Crystal & Space group & Case & Functional & Result & measured \\
\hline
Re2B & P63/mmc & - & r²SCAN & shear modulus 199 GPa; Young's modulus 508 GPa & - \\
monoclinic Se$_{11}$S & C2, monoclinic & - & r²SCAN+rVV10 & lattice thermal conductivity in its best direction at 300 K by the Boltzmann equation in r2SCAN 2.89 W/(m K) & - \\
rhombohedral Mn$_{2}$Al$_{2}$HfON$_{4}$ & R$\bar{3}$m, rhombohedral & - & HSE06 & theoretical band gap 2.2 eV & - \\
cubic CaScO$_{2}$ & Fd$\bar{3}$m, cubic & - & r²SCAN & least plasma energy over polarisations 4.56 eV; ratio of the second-greatest to the greatest of the three principal plasma energies 1; share of sunlight that a flat surface absorbs 26 %; transmittance of daylight through a film 10 nm thick 89 %; plasmonic quality −ε1/ε2 at 633 nm 4.10; reflectance at 633 nm 83 % & - \\
monoclinic NaGa$_{3}$Se$_{5}$ & P2$_{1}$/c, monoclinic & - & r²SCAN+rVV10 & magnetic moment 0.0 μB per atom & - \\
tetragonal TaNi$_{2}$Pt & I4/mmm, tetragonal & - & r²SCAN & magnetic moment 0.0 μB per atom & - \\
hexagonal ScOF & P$\bar{6}$m2, hexagonal & - & r²SCAN & shear modulus 42 GPa; Young's modulus 114 GPa & - \\
Mg2B2O5 & P-1 & - & r²SCAN & density 2.92 g/cm³; energy above competing phases -17 meV/atom; cohesive energy 6.18 eV/atom & density = 2.92 g/cm³ (triclinic) \\
GeSbSe & C2/m & - & HSE06 & theoretical least direct gap 1.14 eV & - \\
rhombohedral AgCdTiNbO$_{6}$ & R3, rhombohedral & - & HSE06 & static dielectric constant 42 & - \\
tetragonal Cu$_{2}$CdTiTe$_{4}$(001) slab & P$\bar{4}$2m, tetragonal & - & r²SCAN & ionization energy 4.9 eV & - \\
hexagonal PbY$_{3}$BiSi$_{3}$O$_{13}$ & P6$_{3}$, hexagonal & temperature: 300 & Boltzmann equation in PET-MAD, on a structure that the potential relaxed and DFT didn't & mean lattice thermal conductivity at 300 K by the Boltzmann equation in a learned potential 1.20 W/(m K); lattice thermal conductivity in its best direction at 300 K by the Boltzmann equation in a learned potential 1.81 W/(m K); lattice thermal conductivity in its worst direction at 300 K by the Boltzmann equation in a learned potential 0.89 W/(m K); ratio of the best direction's lattice thermal conductivity to the worst's at 300 K by the Boltzmann equation in a learned potential 2.03; mean lattice thermal conductivity with one isotope of each element at 300 K by the Boltzmann equation in a learned potential 1.20 W/(m K); mean width of the phonons, as a share of their frequency, at 300 K by the Boltzmann equation in a learned potential 4.38 % & - \\